According to PBE0-D3(BJ)//ωB97X-D3(BJ), the protonolysis reaction MoF6 + (CH3)2NNH2 → Mo(CH3N(CH3)NH)F5 + HF in the gas phase (remark: the same calculation in ωB97M-V missed its lab check on activation energies) has an activation enthalpy at 298 K (from separated reactants, singlet path) of 24.6 kJ/mol.
According to ωB97M(2)//PBE0-D3(BJ), the gas-phase reaction GaH2(OiPr) → GaH3 + Me2CO (remark: not checked against measurements; the saddle lies below the separated products) has an activation enthalpy at 298 K (one step) of 114.3 kJ/mol.
At the PW6B95-D3(BJ)//ωB97X-D3(BJ) level, the gas-phase reaction Si(CH3)3(OCH3) + cyclo[OSiH2OSiH2OSiH2] → Si(CH3)3(OSiH2OSiH2OSiH2OCH3) (second reactant: a molecular model of a siloxane ring of three Si; surface modeled: silica) (remark: not checked against measurements) shows an activation enthalpy at 298 K (from separated reactants, singlet path) of 87.6 kJ/mol.
At the PBE0-D3(BJ)//ωB97X-D3(BJ) level, the gas-phase ligand exchange Si(CH3)3(N(CH3)2) + Si2H6 → SiH(CH3)3 + CH3N(CH3)SiH2SiH3 (remark: not checked against measurements) shows an activation enthalpy at 298 K (from separated reactants, singlet path) of 108.1 kJ/mol.
At the r²SCAN-D4//PBE0-D3(BJ) level, the gas-phase reaction Y(OEt)3 + NH3 → Y(NH2)(OEt)2 + EtOH (remark: not checked against measurements; the saddle lies below the separated products; the reactants first form a complex; the barrier from the reactants' complex may be much higher) shows an activation enthalpy at 298 K (one step, from separated reactants) of -32.3 kJ/mol.
According to PW6B95-D3(BJ)//ωB97X-D3(BJ), the gas-phase reaction HfCl4 + Si(NH2)4 → Hf(NH2)Cl3 + SiCl(NH2)3 (second reactant: a molecular model of an amino group; surface modeled: silicon nitride) (remark: not checked against measurements; the saddle lies below the separated products; another of the model's groups binds in the highest saddle, which may lie too low) has an activation enthalpy at 298 K (from separated reactants, singlet path) of -30.5 kJ/mol.
According to r²SCAN-D4//PBE0-D3(BJ), the gas-phase reaction Rh(iPr-amd)(CO)2 + H2 → RhH(CO)2 + HiPr-amd (iPr-amd: N,N'-diisopropylacetamidinato) (remark: not checked against measurements; the saddle lies below the separated products; oxidative addition wasn't searched) has an activation enthalpy at 298 K (one step, from separated reactants) of 76.0 kJ/mol.
According to CCSD(T)//ωB97X-D3(BJ), the gas-phase formation of In(SiH3)F2 and HF from InF3 and SiH4 by silylation (remark: not checked against measurements; its basis overbinds saddles with such heavy atoms, so the barrier is probably too low) has an activation enthalpy at 298 K (from separated reactants, singlet path) of 87.7 kJ/mol.
According to r²SCAN-D4//PBE0-D3(BJ), the gas-phase reaction MoCl5 + H2O → MoCl4(OH) + HCl (remark: not checked against measurements; the barrier from the reactants' complex may be much higher) has an activation enthalpy at 298 K (one step, from separated reactants) of 5.6 kJ/mol.
At the CCSD(T)//ωB97X-D3(BJ) level, the gas-phase formation of Sc(SiH3)Cl2 and HCl from ScCl3 and SiH4 by silylation (remark: not checked against measurements; the saddle lies below the separated products; its basis overbinds saddles with such heavy atoms, so the barrier is probably too low) shows an activation enthalpy at 298 K (from separated reactants, singlet path) of 157.7 kJ/mol.
At the PBE0-D3(BJ)//ωB97X-D3(BJ) level, the gas-phase reaction C6H5NH2 + Si(OH)(OSiH3)3 → H2O + Si(OSiH3)3(NHC6H5) (second reactant: a molecular model of a lone silanol; surface modeled: silica) (remark: not checked against measurements) shows an activation enthalpy at 298 K (from separated reactants, singlet path) of 102.2 kJ/mol.
According to CCSD(T)//PBE0-D3(BJ), the gas-phase reaction La(NMe2)3 + NH3 → La(NH2)(NMe2)2 + HNMe2 (remark: not checked against measurements; the saddle lies below the separated products; the reactants first form a complex; the barrier from the reactants' complex may be much higher) has an activation enthalpy at 298 K (one step, from separated reactants) of -36.6 kJ/mol.
According to ωB97M-V//PBE0-D3(BJ), the gas-phase reaction SiMeCl3 + HF → SiMeFCl2 + HCl (remark: not checked against measurements; the barrier from the reactants' complex may be much higher) has an activation enthalpy at 298 K (one step, from separated reactants) of 113.6 kJ/mol, a Gibbs energy of activation at 298 K and 1 bar (one step, from separated reactants) of 154 kJ/mol, a Gibbs energy of activation at 500 K and 1 bar (one step, from separated reactants) of 183 kJ/mol and a Gibbs energy of activation at 700 K and 1 bar (one step, from separated reactants) of 212 kJ/mol.
According to ωB97M-V//ωB97X-D3(BJ), the gas-phase oxidative addition of H2 to [Rh(acac)(cod)] to give [RhH2(acac)(cod)] (acac: acetylacetonate, cod: 1,5-cyclooctadiene) (remark: this method missed its lab check on activation energies) has an activation enthalpy at 298 K (from separated reactants, singlet path) of 78.3 kJ/mol.
According to r²SCAN-D4//PBE0-D3(BJ), the gas-phase reaction Fe(iPr-amd)3 + H2O → Fe(OH)(iPr-amd)2 + HiPr-amd (iPr-amd: N,N'-diisopropylacetamidinato) (remark: not checked against measurements; a ground state's spin is unsure; the barrier from the reactants' complex may be much higher) has an activation enthalpy at 298 K (one step, from separated reactants) of 8.8 kJ/mol.
At the ωB97M-V//ωB97X-D3(BJ) level, the gas-phase protolysis Ni(CH2CHCH2)Cp + HCOOH → Ni(HCOO)Cp + CH3CHCH2 (remark: this method missed its lab check on activation energies; spin-contaminated; part of the path wasn't followed, so the barrier may be higher) shows an activation enthalpy at 298 K (from separated reactants, singlet path) of 57.0 kJ/mol.
According to r²SCAN-D4//ωB97X-D3(BJ), the gas-phase reaction MoF6 + Si(NH2)(OSiH3)3 → Mo(NHSi(OSiH3)3)F5 + HF (second reactant: a molecular model of an amino group on oxide; surface modeled: silicon oxynitride) (remark: not checked against measurements) has an activation enthalpy at 298 K (from separated reactants, singlet path) of 59.2 kJ/mol.
At the CCSD(T)//PBE0-D3(BJ) level, the gas-phase reaction CH3CH(OH)CH2NCH2 → CH3CHCHNCH2 + H2O (remark: the same calculation in ωB97M-V missed its lab check on main-group barriers) shows an activation enthalpy at 298 K (one step) of 266.2 kJ/mol.
At the r²SCAN-D4//PBE0-D3(BJ) level, the gas-phase reaction BCl2(O2CH) → BHCl2 + CO2 (remark: not checked against measurements) shows an activation enthalpy at 298 K (one step) of 148.3 kJ/mol.
At the r²SCAN-D4//ωB97X-D3(BJ) level, the gas-phase addition MoO2F2 + SiH4 → MoO(SiH3)(OH)F2 (remark: not checked against measurements) shows an activation enthalpy at 298 K (from separated reactants, singlet path) of 150.8 kJ/mol.
At the ωB97M-V level, the gas-phase reaction BiI3 + H2O → BiI2(OH) + HI (remark: not checked against measurements; the saddle lies below the separated products; the barrier from the reactants' complex may be much higher) shows an activation enthalpy at 298 K (one step, from separated reactants) of 77.0 kJ/mol, a Gibbs energy of activation at 298 K and 1 bar (one step, from separated reactants) of 118 kJ/mol, a Gibbs energy of activation at 500 K and 1 bar (one step, from separated reactants) of 147 kJ/mol, a Gibbs energy of activation at 700 K and 1 bar (one step, from separated reactants) of 175 kJ/mol and an activation entropy at 298 K and 1 bar (one step, from separated reactants) of -137 J/(mol K).
According to r²SCAN-D4//ωB97X-D3(BJ), the gas-phase reaction HCl + cyclo[CH2SiH2CH2SiH2] → CH3SiH2CH2SiH2Cl (second reactant: a molecular model of a carbosilane ring of two Si; surface modeled: a low-k organosilicate) (remark: not checked against measurements) has an activation enthalpy at 298 K (from separated reactants, singlet path) of 92.7 kJ/mol.
At the PBE0-D3(BJ)//ωB97X-D3(BJ) level, the gas-phase abstraction Ru(C6H6)(chd) + NH2 → Ru(cyclo[CH2CHCHCHCHCH])(C6H6) + NH3 (chd: 1,3-cyclohexadiene) (remark: the same calculation in ωB97M-V missed its lab check on activation energies) shows an activation enthalpy at 298 K (from separated reactants, doublet path) of -4.0 kJ/mol.
According to ωB97M-V//PBE0-D3(BJ), the gas-phase reaction SiMe3Cl + H2O → SiMe3(OH) + HCl (remark: not checked against measurements; the barrier from the reactants' complex may be much higher) has an activation enthalpy at 298 K (one step, from separated reactants) of 100.1 kJ/mol, a Gibbs energy of activation at 298 K and 1 bar (one step, from separated reactants) of 144 kJ/mol, a Gibbs energy of activation at 500 K and 1 bar (one step, from separated reactants) of 174 kJ/mol and a Gibbs energy of activation at 700 K and 1 bar (one step, from separated reactants) of 204 kJ/mol.
At the CCSD(T)//ωB97M-V level, the gas-phase reaction Hf(vinyl)4 → HfH(vinyl)3 + C2H2 (remark: not checked against measurements; the saddle lies below the separated products) shows an activation enthalpy at 298 K (one step) of 169.9 kJ/mol.
According to CCSD(T)//ωB97X-D3(BJ), the gas-phase protolysis WOCl4 + H2O2 → WO(OOH)Cl3 + HCl (remark: the same calculation in ωB97M-V missed its lab check on activation energies; its basis overbinds saddles with such heavy atoms, so the barrier is probably too low) has an activation enthalpy at 298 K (from separated reactants, singlet path) of 17.7 kJ/mol.
At the PW6B95-D3(BJ)//ωB97X-D3(BJ) level, the gas-phase silylation RhCl(CO)2 + Si2H6 → Rh(SiH3)(CO)2 + SiH3Cl (remark: not checked against measurements; the saddle lies below the separated products) shows an activation enthalpy at 298 K (from separated reactants, singlet path) of -94.4 kJ/mol.
According to ωB97M-V//PBE0-D3(BJ), the gas-phase reaction Si(NEtMe)4 + HF → SiF(NEtMe)3 + HNEtMe (remark: not checked against measurements; the barrier from the reactants' complex may be much higher) has an activation enthalpy at 298 K (one step, from separated reactants) of 31.0 kJ/mol, a Gibbs energy of activation at 298 K and 1 bar (one step, from separated reactants) of 80 kJ/mol, a Gibbs energy of activation at 500 K and 1 bar (one step, from separated reactants) of 114 kJ/mol and a Gibbs energy of activation at 700 K and 1 bar (one step, from separated reactants) of 147 kJ/mol.
According to PBE0-D3(BJ), the gas-phase reaction Mo(EtCp)2H2 + NH3 → Mo(EtCp)H2(NH2) + EtCpH (remark: not checked against measurements; the saddle lies below the separated products; the barrier from the reactants' complex may be much higher) has an activation enthalpy at 298 K (one step, from separated reactants) of 187.7 kJ/mol and an activation entropy at 298 K and 1 bar (one step, from separated reactants) of -154 J/(mol K).
At the ωB97M(2)//PBE0-D3(BJ) level, the gas-phase reaction SeBr2 + NH3 → SeBr(NH2) + HBr (remark: not checked against measurements; the barrier from the reactants' complex may be much higher) shows an activation enthalpy at 298 K (one step, from separated reactants) of 29.1 kJ/mol.
At the r²SCAN-D4//ωB97X-D3(BJ) level, BBr3 + SiCl2 → BBr2SiBrCl2 (insertion, gas phase) (remark: the same calculation in ωB97M-V missed its lab check on activation energies) shows an activation enthalpy at 298 K (from separated reactants, singlet path) of -10.5 kJ/mol.
At the r²SCAN-D4//ωB97X-D3(BJ) level, the gas-phase protolysis WH2Cp2 + HI → WHCp2I + H2 (remark: the same calculation in ωB97M-V missed its lab check on activation energies) shows an activation enthalpy at 298 K (from separated reactants, singlet path) of 77.6 kJ/mol.